## Au7Ag2In2 (space group C2/m), neutral Ag-on-Au antisite (10-fold site), 33-atom cell
HSE06 results
electronic density of states near the Fermi level (within about 0.4 eV): 0.268 states/eV per atom

## CaCu$_6$Si$_2$ (space group #123)
rev-vdW-DF2 results
electronic density of states near the Fermi level (within about 0.4 eV): 0.292 states/eV per atom

## Sn$_3$Te$_4$ (space group #166)
HSE06 results
electronic density of states near the Fermi level (within about 0.4 eV): 0.460 states/eV per atom

## ordered PdIn$_{0.5}$Ga$_{0.5}$ (space group #123), In-site Cd (Cd$_\text{In}$), 1-in-8 replacement
HSE06 results
electronic density of states near the Fermi level (within about 0.4 eV): 0.263 states/eV per atom

## V$_8$Ga$_2$C$_3$N$_3$ (space group #164), Ga-site Fe (Fe$_\text{Ga}$), with 16.7% iron
r²SCAN+rVV10 results
remark: doubtful
electronic density of states near the Fermi level (within about 0.4 eV): 0.549 states/eV per atom
spin polarization near E$_F$: 8.12 %
net spin magnetisation per cell: 2.733 Bohr magnetons
largest atomic spin magnetic moment: 3.058 Bohr magnetons

## Rb2WF4Cl2 (space group C2/m), Se substituting for Cl, 1 in 8
PBEsol results
electronic density of states near the Fermi level (within about 0.4 eV): 0.765 states/eV per atom

## Cr$_6$AlP (space group #200), neutral P monovacancy (V$_\text{P}$), 32 atoms/cell
PBEsol results
electronic density of states near the Fermi level (within about 0.4 eV): 0.681 states/eV per atom

## TiPt$_3$S$_3$Se$_5$ (space group #8)
rVV10 results
electronic density of states near the Fermi level (within about 0.4 eV): 0.218 states/eV per atom

## AlB2-type scandium diboride, Sc-site Ga (Ga$_\text{Sc}$), with 25% gallium
SOGGA results
electronic density of states near the Fermi level (within about 0.4 eV): 0.299 states/eV per atom

## Hf$_3$Zr$_2$Nb$_2$N$_7$ (space group #160), Nb-site Bi (Bi$_\text{Nb}$) (site 2 of 2), with 25% bismuth
r²SCAN results
electronic density of states near the Fermi level (within about 0.4 eV): 0.321 states/eV per atom

## A15 V3Au (space group Pm-3n), As substituting for Au, 1 in 8
PBEsol results
electronic density of states near the Fermi level (within about 0.4 eV): 1.285 states/eV per atom

## Ti$_2$Pt$_9$Zn (space group #123)
HSE06 results
electronic density of states near the Fermi level (within about 0.4 eV): 0.421 states/eV per atom

## Ti3Ru4Al (space group Pmmm)
r²SCAN+SOC results
electronic density of states near the Fermi level (within about 0.4 eV): 0.387 states/eV per atom

## Ba$_2$LuIrO$_6$ (space group #225)
r²SCAN results
electronic density of states near the Fermi level (within about 0.4 eV): 0.294 states/eV per atom
spin polarization near E$_F$: -89.34 %
largest atomic spin magnetic moment: 0.960 Bohr magnetons

## Ca2Pd3Al4Ge (space group P-4m2)
LDA results
electronic density of states near the Fermi level (within about 0.4 eV): 0.463 states/eV per atom

## Y2Pt6Si (space group R-3m)
AM05 results
electronic density of states near the Fermi level (within about 0.4 eV): 0.344 states/eV per atom

## Hf6RhSn2 (space group P-62m), neutral Hf-on-Sn antisite, 27-atom cell
BLYP results
electronic density of states near the Fermi level (within about 0.4 eV): 0.885 states/eV per atom

## Ru3CoAgAl5 (space group Cm)
r²SCAN results
electronic density of states near the Fermi level (within about 0.4 eV): 0.360 states/eV per atom
spin polarization near E$_F$: -20.04 %
largest atomic spin magnetic moment: 2.060 Bohr magnetons

## Ru2NiCu (space group P2/m), Pd substituting for Ni, 1 in 8
r²SCAN results
electronic density of states near the Fermi level (within about 0.4 eV): 1.210 states/eV per atom

## In$_2$MnMoO$_6$ (space group #146)
OFR2 results
electronic density of states near the Fermi level (within about 0.4 eV): 0.292 states/eV per atom
spin polarization near E$_F$: 96.46 %
largest atomic spin magnetic moment: 4.313 Bohr magnetons

## NbV$_2$Sn$_2$S$_{10}$ (space group #164)
HSE06+D3(BJ) results
electronic density of states near the Fermi level (within about 0.4 eV): 0.179 states/eV per atom
spin polarization near E$_F$: 57.22 %
largest atomic spin magnetic moment: 1.160 Bohr magnetons

## MgZrAuAg (space group #216), neutral Zr antisite on the Mg site (Zr$_\text{Mg}$), 32 atoms/cell
r²SCAN results
electronic density of states near the Fermi level (within about 0.4 eV): 0.554 states/eV per atom

## Sr$_2$Pd$_6$BSi (space group #12)
HSE06 results
electronic density of states near the Fermi level (within about 0.4 eV): 0.319 states/eV per atom

## Pd$_3$Pt$_2$NiGe$_3$ (space group #6), Pt-site Ir (Ir$_\text{Pt}$) (4-fold site), 1-in-8 replacement
r²SCAN results
electronic density of states near the Fermi level (within about 0.4 eV): 0.289 states/eV per atom

## Mo$_3$Ge$_4$Si$_2$ (space group #12)
HSE06 results
electronic density of states near the Fermi level (within about 0.4 eV): 0.088 states/eV per atom

## Ag$_2$Cu$_5$Al$_5$ (space group #156), Ag-site Ni (Ni$_\text{Ag}$) (next to 9 Ag and 3 Cu), 1-in-8 replacement
PBEsol results
electronic density of states near the Fermi level (within about 0.4 eV): 0.348 states/eV per atom

## Si$_7$C (space group #8), C-site Ga (Ga$_\text{C}$) (site 2 of 2), 1-in-4 replacement
MS-B86bl results
electronic density of states near the Fermi level (within about 0.4 eV): 0.139 states/eV per atom

## AlB2-type MgB2 (space group P6/mmm)
SCAN+rVV10 results
electronic density of states near the Fermi level (within about 0.4 eV): 0.215 states/eV per atom

## ordered YAs$_{0.5}$Sb$_{0.5}$ (space group #166)
optPBE-vdW results
electronic density of states near the Fermi level (within about 0.4 eV): 0.156 states/eV per atom

## Ge$_3$Sb$_2$SeTe$_5$ (space group #8), neutral Cu at an interstitial site (Cu$_\text{i}$), 33 atoms/cell
r²SCAN+rVV10 results
electronic density of states near the Fermi level (within about 0.4 eV): 0.350 states/eV per atom

## PuPt (space group #63), neutral Pu monovacancy (V$_\text{Pu}$), 24 atoms/cell
PBEsol results
electronic density of states near the Fermi level (within about 0.4 eV): 3.107 states/eV per atom
spin polarization near E$_F$: 86.25 %
net spin magnetisation per cell: 58.21 Bohr magnetons
largest atomic spin magnetic moment: 4.789 Bohr magnetons

## LiPd$_2$ (space group #227), Li-site Ag (Ag$_\text{Li}$), 1-in-8 replacement
PBEsol results
electronic density of states near the Fermi level (within about 0.4 eV): 0.447 states/eV per atom